Simulation summary

According to HSE06 on r2SCAN geometries, a Ga atom (bonded to 4 O; 3.93 Å from the defect) at two interstitial H from a split H2 (charge 0; as one H on metal and a hydroxyl; the metals nearest to either H are Ga at 1.6 Å, Ga at 2.4 Å, Ga at 2.5 Å, Zn at 2.8 Å and Ga at 3.0 Å) in Ga-Zn-O in the amorphous phase (Ga:Zn at. ratio 5:1) (remark: such values missed their lab check; a learned potential made the glass) has a C_Q (e²qQ/h) of ⁷¹Ga of 22.4 MHz.
At the HSE06 on r2SCAN geometries level, a Ga atom (bonded to 4 O; to 5 O without the defect; 3.14 Å from the defect) at interstitial H (charge -1; as a hydroxyl; nearest metals In at 2.6 Å, Ga at 2.6 Å, In at 2.7 Å, Ga at 2.8 Å and In at 2.8 Å) in In-Ga-Zn oxide (amorphous, 2:3:1 metal atomic ratio) (remark: such values missed their lab check; a learned potential made the glass; metals trap two of the electrons, and in HSE06 such forms are almost never as stable as charge +1; includes a lasting rearrangement of the glass) shows a C_Q (e²qQ/h) of ⁷¹Ga of -16.3 MHz.
According to LAK on r2SCAN geometries, a Ga atom (bonded to 4 O; 3.99 Å from the defect) at an O vacancy holding one H (charge +1; as H on metal; the missing O was bonded to 1 In and 2 Ga; nearest metals Ga at 2.0 Å, In at 2.1 Å, Ga at 3.0 Å, Ga at 3.1 Å and Ga at 3.6 Å) in In-Ga-O in the amorphous phase (In:Ga at. ratio 1:5) (remark: such values missed their lab check; a learned potential made the glass) has a C_Q (e²qQ/h) of ⁷¹Ga of 22.2 MHz.